r²SCAN predicts that Sc2Au4Zn5 [Fmmm] has a width of hyperbolic range of 0.00 eV and a mean interband ε2 from 800 to 2500 nm of 52. r²SCAN gives TaNiIr [C2/m] a mean Bader charge (Ta) of 1.53 e, a mean Bader charge (Ni) of -0.23 e and a mean Bader charge (Ir) of -1.30 e. r²SCAN predicts that RhPd<sub>2</sub>AuIn<sub>4</sub> [R-3m, No. 166] has a reflectance (450 nm) of 47 %, a reflectance (550 nm) of 49 %, a reflectance (633 nm) of 57 % and a reflectance (650 nm) of 59 %. r2SCAN+rVV10 shifted to the HSE06 gap predicts that Rb<sub>2</sub>TcBr<sub>4</sub>Cl<sub>2</sub> [I4/mmm, No. 139] has a refractive index at 589 nm (across c) of 2.19 and a refractive index at 589 nm (along c) of 2.04. r2SCAN+rVV10 predicts that RbTlHfBr<sub>6</sub> [P-31c, No. 163] has a field gradient Vzz (Rb) of 1.75 ×10²¹ V/m², a field gradient's asymmetry (Rb) of 0.00, a quadrupole coupling size (Rb) of 5.64 MHz, a highest NQR line (Rb) of 2.82 MHz, a field gradient Vzz (Tl) of 5.92 ×10²¹ V/m² and a field gradient's asymmetry (Tl) of 0.00. r²SCAN predicts that CoNi<sub>8</sub> [I4/mmm, No. 139] has a mean Bader charge (Co) of 0.23 e and a mean Bader charge (Ni) of -0.03 e. r2SCAN+U predicts that NiGa<sub>2</sub>SnO<sub>6</sub> [R3, No. 146] has a mean Bader basin volume (Ni) of 8.9 Å³, a mean Bader basin volume (Ga) of 7.3 Å³, a mean Bader basin volume (Sn) of 10.0 Å³ and a mean Bader basin volume (O) of 11.7 Å³. r2SCAN+rVV10 gives K<sub>3</sub>As [P6<sub>3</sub>/mmc, No. 194] a hole mass (in the ab plane) of 4.5 m_e and a hole mass (along c) of 3.2 m_e. r²SCAN gives MgZrPt4Zn2 [P4/mmm] a colour CIELAB (L*) of 76, a colour CIELAB (a*) of 0.00, a colour CIELAB (b*) of 1 and a colour CIELAB (C*) of 1. r2SCAN+rVV10 gives Y4BiSb2Se [P2/m] an elastic constant (C44) of 58.0 GPa, an elastic constant (C55) of 57.9 GPa, an elastic constant (C66) of 43.3 GPa, an elastic constant (C15) of -20.0 GPa, an elastic constant (C25) of 19.7 GPa and an elastic constant (C35) of 0.3 GPa. r2SCAN+rVV10 gives FrSrAs [P4/nmm, No. 129] a mean Bader charge (Fr) of 0.66 e, a mean Bader charge (Sr) of 1.35 e and a mean Bader charge (As) of -2.01 e. r2SCAN+rVV10 predicts that Ag<sub>4</sub>ICl<sub>8</sub> [C2/m, No. 12] has a field gradient Vzz (I) of -170 ×10²¹ V/m², a field gradient's asymmetry (I) of 0.01, a quadrupole coupling size (I) of 2831 MHz and a highest NQR line (I) of 849 MHz. r²SCAN predicts that AgSO<sub>4</sub> [I-4, No. 82] has an electron mass (in the ab plane) of 3.8 m_e. r²SCAN predicts that Zr<sub>8</sub>Sn<sub>2</sub>C<sub>3</sub>N<sub>3</sub> [P-3m1, No. 164] has a states at the Fermi level per eV per atom of its element (Zr 4d) of 0.41, a states at the Fermi level per eV per atom of its element (Sn 5s) of 0.027, a states at the Fermi level per eV per atom of its element (Sn 5p) of 0.19, a states at the Fermi level per eV per atom of its element (C 2p) of 0.077 and a states at the Fermi level per eV per atom of its element (N 2p) of 0.092. r2SCAN shifted to the HSE06 gap predicts that K<sub>2</sub>SrVB<sub>5</sub>O<sub>12</sub> [P2<sub>1</sub>, No. 4] has a refractive index at 589 nm (at 38° from a) of 1.62, a refractive index at 589 nm (along b) of 1.65 and a refractive index at 589 nm (at 47° from c) of 1.69. r2SCAN+rVV10 predicts that PdRhTe<sub>4</sub> [P2/m, No. 10] has a states at the Fermi level of 0.33 per eV per atom. r²SCAN predicts that Sc<sub>2</sub>MgC [P6<sub>3</sub>/mmc, No. 194] has a width of hyperbolic range of 0.00 eV and a mean interband ε2 from 800 to 2500 nm of 39. r2SCAN+rVV10 gives Cs<sub>2</sub>NaInBr<sub>4</sub> [P2/m, No. 10] a quadrupole coupling size (In) of 32.0 MHz and a highest NQR line (In) of 5.11 MHz. r²SCAN predicts that Rb7RhO6 [Ibam] has a formation energy of -1.16 eV/atom. r2SCAN+rVV10 gives C<sub>13</sub>H<sub>16</sub>FNO [P2<sub>1</sub>, No. 4] an electrons per atom (filled shells, N 2p) of 3.8, a band centre from the valence band top (filled shells, N 2p) of -4.76 eV, an electrons per atom (filled shells, F 2p) of 5.3 and a band centre from the valence band top (filled shells, F 2p) of -5.74 eV. r2SCAN+U predicts that NdFeO<sub>3</sub> perovskite has a hole mass (along a) of 1.3 m_e, a hole mass (along c) of 1.4 m_e and a hole mass (along b) of 2.0 m_e. r2SCAN+rVV10 predicts that Rb<sub>2</sub>Tl<sub>3</sub>NpS<sub>6</sub> [C2/m, No. 12] has an energy above hull of 144 meV/atom, a cohesive energy of 3.60 eV/atom, a density of 5.67 g/cm³ and a formation energy with spin-orbit coupling of -0.911 eV/atom. r2SCAN+SOC predicts that Rb<sub>4</sub>H<sub>3</sub>Cl [Cmmm, No. 65] has a r2SCAN gap with the coupling of 3.66 eV. r²SCAN predicts that K5PuO6 [C2/m] has an electron density of states mass of 17 m_e, an effective density of conduction states at 300 K of 1.8e+21 per cm³, a distance to the next conduction band of its spin of 0.00 eV, a distance to the conduction bottom of the other spin of 0.16 eV, a hole mass of 11 m_e and a hole density of states mass of 9.3 m_e.